Within DFT (r2SCAN), a random alloy of Cu2HgSiSe2S2 (Pmn21) is found to have a mixing energy of 6.5 meV/atom, an interaction parameter of 0.052 eV per shared site, a density of 5.76 g/cm³ and a volume above Vegard's law of 0.0 %.
Y2MnCrO6 (010) (#14) (terminated by 2 O over Y, pattern: 2 of 2 that end so, from the bulk band edges) was studied in r2SCAN+U, where its ionization energy equals 5.19 eV.
Within DFT (r2SCAN), L12 Pt3Sn (110) (#221) (terminated by PtSn over 2 Pt) is found to have a work function of 4.49 eV.
A boron-for-gallium substitution paired with a nitrogen-for-arsenic substitution in zinc-blende GaAs was studied in DFT (r2SCAN) (remark: B_Ga–N_As(-2) has rearranged away from the named sites), where its metastable transition level above valence band (-1/-2) equals 0.30 eV.